{"compound": "TiNbAlB₆", "space_group": "P6̄m2", "method": "r2SCAN meta-GGA", "formation energy from the elements [eV/atom]": -0.63}